DFT results

When ordered Ta0.25Nb0.75AsO [Cm] is calculated with r²SCAN, the formation energy is -1.25 eV atom⁻¹. When ordered Zn1.5Cd0.5InPN4 [P1] is calculated with GGA-PBEsol, the formation energy is -0.32 eV atom⁻¹. We ran r²SCAN on Sr3Ti2SnO9 [P-3m1] and found that its formation energy is -3.12 eV atom⁻¹. We ran HSE on Ti2IrNi3 [R-3m] (remark: doubtful: it includes the strain energy of another functional's geometry) and found that its formation energy is -0.38 eV atom⁻¹. When MgTa3B8 [P6/mmm] is calculated with SevenNet-0 (machine-learned potential), the formation energy is -0.61 eV atom⁻¹. We ran GGA-PBEsol on CsAgSiF6 [P312] and found that its formation energy is -2.69 eV atom⁻¹. We ran PET-OMAD-S (machine-learned potential) on Na3TaSe3S [Cm] and found that its formation energy is -0.94 eV atom⁻¹. When Pt2PdZn4 [I4/mmm] is calculated with r²SCAN, the formation energy is -0.54 eV atom⁻¹. We ran HSE on Ti3Cr2 [R-3m] and found that its formation energy is 0.40 eV atom⁻¹. We ran GGA-PBEsol on B4P3Sb [P3m1] and found that its formation energy is -0.11 eV atom⁻¹. When NbNi2 [I4/mmm] is calculated with MACE-MPA-0 (machine-learned potential), the formation energy is -0.26 eV atom⁻¹. When NbWVC3 [Amm2] is calculated with GGA-PBEsol, the formation energy is -0.16 eV atom⁻¹. When W3Ge5As [C2] is calculated with PET-MAD-S 1.6 (machine-learned potential), the formation energy is 0.24 eV atom⁻¹. We ran r²SCAN on LaIrRh [Imma] and found that its formation energy is -0.76 eV atom⁻¹. When Ti2RuNiAl2 [P-6m2] is calculated with HSE (remark: doubtful: it includes the strain energy of another functional's geometry), the formation energy is -0.57 eV atom⁻¹. We ran WC on ordered In0.5Ga0.25Al0.25Sb [I-4] (remark: doubtful: it includes the strain energy of another functional's geometry) and found that its formation energy is -0.11 eV atom⁻¹. When InGaS2Te [Cc] is calculated with LDA (remark: doubtful: it includes the strain energy of another functional's geometry), the formation energy is -0.54 eV atom⁻¹. When Ca2In3Sn [Cm] is calculated with GGA-PBEsol, the formation energy is -0.46 eV atom⁻¹. When NbZrS3Te [P3m1] is calculated with RPA@r²SCAN (remark: doubtful: it includes the strain energy of another functional's geometry), the formation energy is -1.30 eV atom⁻¹. When HfV2PtS8 [C2/m] is calculated with HSE, the formation energy is -1.00 eV atom⁻¹. When Be3MgSeTe3 [R3m] is calculated with r²SCAN+rVV10, the formation energy is -0.61 eV atom⁻¹. When Mg2BN2Br [C2/c] is calculated with WC, the formation energy is -1.27 eV atom⁻¹. When C5Si3 [Cm] is calculated with r²SCAN+SOC, the formation energy is 0.07 eV atom⁻¹. When ordered Ca2N2Se0.5S0.5 [C2] is calculated with r²SCAN+SOC, the formation energy is -1.25 eV atom⁻¹.